Simulation summary

Crystal & System & Theory & Remark & Electron work function [eV] \\
\hline
CrPI & sheet, two layers, turned 180°, P over Cr & rev-vdW-DF2 & doubtful & 4.60 \\
TaS2 & sheet & PBE+D3(BJ) & - & 5.88 \\
InPN2 & sheet & DFT-LDA & doubtful & 4.40 \\
Al2GeI2 & sheet & DFT-LDA & - & 4.80 \\
GeBi2SeTe3 & sheet, two layers, parallel, Te over Se & rev-vdW-DF2 & doubtful & 4.46 \\
GeBi2Te4 & sheet, two layers, parallel, Te over a deeper Te & GGA-PBEsol & doubtful & 4.33 \\
ScGe2SbS5 & sheet, two layers, parallel, S over S & r²SCAN+SOC & doubtful & 6.51 \\
MnS2 & sheet & DFT-LDA & not the ground state & 6.00 \\
NbSe2 & sheet, two layers, turned 180°, Se over a hollow & GGA-PBE & - & 5.54 \\
PtTe & sheet & r²SCAN & - & 4.82 \\
VTe2 & sheet & PBE+D3(BJ) & - & 4.49 \\
SnSTe & sheet, two layers, turned 180°, Te over S & DFT-LDA & doubtful & 5.71 \\
ZrTe2 & sheet, two layers, parallel, Te over Zr & GGA-PBE & - & 4.79 \\
NbS2 & sheet, two layers, parallel, S over a hollow & r²SCAN & - & 6.21 \\
FeBr2 & sheet, two layers, parallel, Br over Br & r²SCAN+rVV10 & - & 5.25 \\
CoTe2 & sheet, two layers, turned 180°, Te over Te & rev-vdW-DF2 & - & 5.04 \\